With RPBE, we obtain for Zr at the Σ7 (21-30)[0001] symmetric tilt grain boundary in hcp Ru (one solute atom per 0.61 nm²) (remark: the same calculation in r2SCAN missed its lab check) an energy change on moving the solute from a substitutional site in bulk Ru to the most stable segregation site of -2.02 eV.